Compound & System & Method & Computed bandgap [eV] \\
\hline
strontiofluorite (SrF$_2$) & +3% shear strain between [001] and [110] & HSE06 & 8.99 \\